Calculated properties

We ran PBE0-D3(BJ)/SMD//B3LYP-D4 on the SiF3-NHSiH3 + H3O⁺ acid hydrolysis reaction in water (Si–N cleavage, silicon nitride cluster model) (4 further explicit waters, etchant at 1 mol/L, associative path) (remark: this method missed its lab check; the change with temperature is unreliable; probably too high, as the hydronium must stay beside the bond; ωB97M-V's Si-N barriers are far below those from measured etch rates) and found that its log10(k_Eyring/s⁻¹) per bond at 80 °C with 1 mol/L etchant is 5.2 and its log10(k_Eyring/s⁻¹) per bond at 160 °C with 1 mol/L etchant is 4.9.

When a Hf atom (in C7H12HfNO; bonded to O, N and 5 C, and to 3 O of the surface) of the adsorbed product of the step O-Hf(C5H5)(NMe2)2* + H2O → O-Hf(C5H5)(NMe2)(OH)* + HNMe2 (earlier: HfCp(NMe2)3 binds at O-H and loses NMe2 as HNMe2) on hydroxylated monoclinic HfO2(001) surface (7.6 bridging OH/nm²) (coverage 0.95 per nm²) is calculated with HSE06 ΔSCF on r2SCAN+rVV10 geometries (remark: its lab check passed, but had no case like this; its calibration, in a metal, may not carry over; the product may have lower forms; less sure for a transition metal in a compound), the Hf 4f7/2 BE (vs. E_vac of the adsorbate-free surface, one-point calibration to experiment) is 21.53 eV.

When a surface N atom (bonded to 3 Ga, and to C of the adsorbate; level with the adsorbate-free surface's top heavy atom; one of 2 alike) beside intact adsorbed hexafluorobutadiene on bare, unpassivated (10-10) GaN (coverage 1.01 per nm²) is calculated with HSE06 ΔSCF on r2SCAN+rVV10 geometries (remark: its lab check passed, but had no case like this), the N 1s BE (vs. E_vac of the adsorbate-free surface, one-point calibration to experiment) is 402.60 eV and the ΔE_B(N 1s) relative to the substrate line is 0.81 eV.

When an extra Ag atom in hydrogenated amorphous silicon carbonitride (SiCN:H) with 21% H (charge +1, Fermi level at mid-gap, mean over cells' lowest sites) is calculated with DFT (r2SCAN) (remark: not checked against measurements; the glass is a bond-switching model; the guest binds to a flaw of the glass in some cells; the glass settled further in some cells), the E_sol vs. bulk Ag is 1.64 eV and the solution energy relative to a free Ag atom is -1.24 eV.

We ran hybrid DFT (HSE06) on B on Si's site next to Mg on Si's site in β-Si3N4 (space group P63/m) (in its lowest form at each charge) (remark: the supercell may bias an open shell's anisotropy; its two charges lie on unlike sites or axes; not checked against measurements) and found that its thermodynamic transition level ε(0/-2) relative to the valence band maximum at a hydrostatic volumetric strain of -1.5% is 1.050 eV, its thermodynamic transition level ε(0/-2) relative to the valence band maximum at a hydrostatic volumetric strain of +1.5% is 1.088 eV, its defect level E(0/-2) − E_v, (001) biaxial strain of -2% is 0.847 eV, its defect level E(0/-2) − E_v, (001) biaxial strain of +2% is 1.336 eV, its thermodynamic transition level (0/-2) relative to the valence band maximum, uniaxial stress along [100] giving -1% strain, energetically preferred orientation is 1.042 eV and its thermodynamic transition level (0/-2) relative to the valence band maximum, uniaxial stress along [100] giving +1% strain, energetically preferred orientation is 1.102 eV.

We ran r2SCAN on r2SCAN+rVV10 geometries on an unsupported (112) nanosheet comprising 8 cationic layers of t-Hf0.5Zr0.5O2 (P42/nmc) (indexed on a 3.6 × 3.6 × 5.2 Å cell, Hf and Zr in alternate planes, with 1 × (O replaced by 2 F) on each face per 37 Å² cell) (remark: not checked against measurements; it may have no barrier to the lower form; rough, as the bare film leaves this phase; only metastable) and found that its formation energy of the F-substituted slab from the clean slab and HF with loss of H2O, per O replaced by 2 F (negative if favourable) is -2.821 eV.

When CHCHCHCHCCHCH* → CHCHCCHCCHCH* + H* on Al/Cu-terminated η2-CuAl(001) (axes b < c < a) is calculated with r2SCAN+rVV10//rev-vdW-DF2 (remark: the same calculation in rev-vdW-DF2 missed its lab check), the activation barrier relative to the adsorbed reactant is 1.16 eV.

When Zr vacancy migration in ZrC (space group Fm-3m) (self-diffusion) is calculated with DFT (r2SCAN) (remark: not checked against measurements; a lower resting form isn't counted; activation energies built on it missed their lab check), the 3D migration barrier is 4.68 eV.

We ran TASK on C in place of O close to the boundary between an amorphous Al2O3 film and the underlying bixbyite-structure In2O3(001) (0.4 Å into the amorphous Al2O3 from interface 1) (remark: one site in one model; shallow levels aren't counted; the defect moves or rebonds away from this site; includes a wider rearrangement of the stack) and found that its lowest-energy charge state when the Fermi level lies at the valence band edge of bixbyite In2O3 is 6 e and its lowest-energy charge state when the Fermi level lies at the conduction band edge of bixbyite In2O3 is -2 e.

We ran LAK on r2SCAN geometries on a Zn atom (bonded to 4 O at 1.99 to 2.05 Å) in amorphous phase of In-Ga-Zn-O with 2:1:3 cation stoichiometry (defect-free, quenched sample 5) (remark: such values missed their lab check; a learned potential made the glass) and found that its ⁶⁷Zn quadrupolar coupling constant C_Q is 17.5 MHz.

When the reaction B-O + HBr → B-Br + H-O of one molecule with one B-O bond in borophosphosilicate glass with three B and two P to 14 Si (modelled as Si28B6P4O75) (at one 1.35 Å bond picked as typical, with the attacked B bonded to 3 O, and the leaving O to 1 B and 1 Si at an angle of 142° to the bond) is calculated with PBE0-D3(BJ) on r2SCAN+rVV10 geometries (remark: the same calculation in r2SCAN+rVV10 missed its lab check on reaction energies; the glass is a bond-switching model), the net reaction energy E_rxn (reference: molecule in vacuum and empty glass matrix, negative values favorable) is 0.80 eV.

We ran DFT (r2SCAN) on an O atom (bonded to 2 In and 1 Ga; 3.32 Å from the defect) at an O vacancy holding one H (charge -1; as H on metal; the missing O was bonded to 2 In and 1 Ga; nearest metals Ga at 1.9 Å, In at 2.2 Å, In at 2.3 Å, In at 3.0 Å and In at 3.6 Å) in amorphous In-Ga-O with In:Ga = 2:1 (remark: such values missed their lab check; a learned potential made the glass; it may ionize in a larger cell; metals trap two of the electrons, and in HSE06 such forms are almost never as stable as charge +1; includes a lasting rearrangement of the glass) and found that its ¹⁷O NMR quadrupolar coupling parameter C_Q is 4.38 MHz and its EFG asymmetry parameter η is 0.65.

We ran PBE0-D3(BJ)/SMD//B3LYP-D4 on the aqueous cleavage of the Si-H bond of Si-H at a corner of a ten-atom cage cut from silicon and capped with H, as on a (111) face (a cluster model of silicon) by NH2O⁻ (3 further explicit waters, etchant at 1 mol/L, associative path) (remark: this method missed its lab check; the change with temperature is unreliable) and found that its log10(k_Eyring/s⁻¹) per bond at 80 °C with 1 mol/L etchant is -3.7.

When In grain-boundary diffusion in fcc Rh along the Σ5 (210)[001] symmetric tilt boundary is calculated with RPBE (remark: the same calculation in r2SCAN missed its lab check), the energy of substitutional In above the most favourable In configuration there is 0.00 eV, the energy of the In–vacancy complex on Rh sites above the most stable In configuration there is 0.37 eV and the interstitial or interstitialcy In defect energy, with the most stable In state there as zero is 1.02 eV.

We ran RPBE//rev-vdW-DF2 on the bond-breaking step that turns adsorbed CHC(CH)N into adsorbed CHCCH plus nitrogen adatom on Co/Si-terminated CoSi2(110) (remark: the surface itself rearranges) and found that its activation barrier relative to the adsorbed reactant is 1.81 eV.

When a surface Ir atom (bonded to O and 9 Ir, and to Ga of the adsorbate; 1.2 Å below the adsorbate-free surface's top heavy atom; one of 2 alike) beside reacted GaCl3 (split into Cl2Ga (on Ir) and Cl (on Ir)) on (111) surface of iridium with 25% of its fcc hollows occupied by oxygen in a 2×2 superstructure (coverage 0.98 per nm²) is calculated with r2SCAN on r2SCAN+rVV10 geometries (remark: other products may be lower), the ground-state q_Bader(Ir) is 0.07 e and the final-state partial charge on Ir from Bader analysis, including the charge of the core hole is -0.08 e.